DFT (PBEsol) predicts that Mg/Sb-substituted TiO$_{2}$ with the α-PbO$_{2}$ crystal structure (1 Ti-site Mg and 2 Ti-site Sb per 8 f.u.) (most favorable arrangement found, no external stress) (remark: the same calculation in r2SCAN+rVV10 missed its lab check; these methods wrongly put other TiO2 phases below rutile; the α-PbO2-type cell's phonons weren't tested) has a relative energy (rutile = 0) of -7.4 meV per formula unit.

DFT (PBEsol) gives anatase-phase TiO$_{2}$ in which 2 Sc and 2 Ta replace Ti atoms in a cell of 8 formula units (most favorable arrangement found, no external stress) (remark: the same calculation in r2SCAN+rVV10 missed its lab check; these methods wrongly put other TiO2 phases below rutile) a relative energy (rutile = 0) of -53.8 meV per formula unit.